Crystal; Symmetry; Functional; Remark; Formation energy from the elements [eV atom⁻¹]
TiCu5; F-43m, cubic; DFT (r2SCAN); -; -0.02
ScPdAg; Cmcm; DFT (r2SCAN); -; -0.62
Ba2InSnAs; P2_1/m, monoclinic; SCAN; doubtful: it includes the strain energy of another functional's geometry; -0.90
Pt5Cu6Zn; Immm; vdW-DF3-opt2; doubtful: it includes the strain energy of another functional's geometry; -0.18